According to DFT-HSE06, Sn2AuPdLa (space group P4/nmm) (remark: doubtful: it includes the strain energy of another functional's geometry) has a formation energy of -0.86 eV per atom.